Computed values

Compound; Theory; Remark; Result
the reaction cyclo[C(CHCH3)CCHCHCH]* + O* → cyclo[C(CHCH2)CCHCHCH]* + OH* on Ru(10-15); harmonic transition-state theory on r²SCAN+rVV10//rev-vdW-DF2; the same calculation in rev-vdW-DF2 missed its lab check on barriers; "log10 of the forward rate constant in s⁻¹ (200 °C, per site at unit coverages) 4.1; log10 of the forward rate constant in s⁻¹ (300 °C, per site at unit coverages) 5.5; log10 of the forward rate constant in s⁻¹ (400 °C, per site at unit coverages) 6.5; log10 of the backward rate constant in s⁻¹ (300 °C, per site at unit coverages) 2.7"
decomposition of surface-bound MoI3 to surface-bound MoI2 and iodine adatom on Mo(321); harmonic transition-state theory on RPBE//rev-vdW-DF2; a bond is so stretched that an adsorbate may be little more than its pieces; "log10 of the forward rate constant in s⁻¹ (200 °C) 11.7; log10 of the forward rate constant in s⁻¹ (300 °C) 11.8; log10 of the forward rate constant in s⁻¹ (400 °C) 11.8"